Ca4Si2O7F2 (#14), Cl atom occupying an O lattice site, 4e site at (0.3, 0.54, 0.84), most favorable growth conditions for the defect / r2SCAN with HSE06 band edges / defect formation energy at mid-gap: 0.82 eV